Formula & Symmetry & Functional & Result \\
\hline
ZrPd5 & C2/m & r²SCAN & ε″ (interband, 3 eV) 20; ε″ (interband, 5 eV) 7.5 \\
CsHg2Br5 & P21/m, monoclinic & r²SCAN+rVV10 & effective mass of holes at 12° to the ab-plane normal 4.4 m0; hole mass along the b-axis 7.4 m0; m* of holes at 12° from the a-axis 8.1 m0 \\
CrBr2·2H2O & C2/m, monoclinic & r²SCAN+U+rVV10 & O–H nearest-neighbor distance 0.98 Å; Cr–O nearest-neighbor distance 2.02 Å; H–Br nearest-neighbor distance 2.31 Å \\
ScMgPdGa & F-43m & r²SCAN & bare plasma frequency ω_pl 5.82 eV; root-mean-square Fermi velocity 6.64 ×10⁵ m/s; λ × ρ_0 10.4 ×10⁻¹⁶ Ω m² \\
LiMoO2(AsO4) & P21 & r²SCAN & calculated smallest direct band-gap energy E_g,dir 2.85 eV \\
Sr7Cu44As23 & Fm-3m, cubic & r²SCAN & DOS at the Fermi level 0.34 per eV per atom \\
Ba2PuO2(PO4)2 & C2/m, monoclinic & r²SCAN & ΔE_hull 0.0 meV/atom; E_coh 5.80 eV per atom; crystallographic density D_x 5.26 g/cc; formation energy E_f calculated with spin–orbit coupling (SOC) -2.990 eV per atom \\
Nb6Cu7 & R-3m, rhombohedral & r²SCAN & partial DOS of Nb 4d states at E_F per eV and Nb atom 1.01; partial DOS of Cu 3d states at E_F per eV and Cu atom 0.20 \\
Ba2AgPuO6 & I4/m, tetragonal & r²SCAN+U & abs(m_spin) on Pu (SOC) 1.23 μB \\
HfTi3N2 & Amm2, orthorhombic & r²SCAN & calculated band gap 0.00 eV \\
CaAl11 & I41/amd, tetragonal & r²SCAN & DOS at the Fermi level 0.46 per eV per atom \\
KRh2Se4 & P2/m & r²SCAN+rVV10 & reflectivity (450 nm) 40 %; reflectivity (550 nm) 37 %; reflectivity (633 nm) 36 %; reflectivity (650 nm) 36 % \\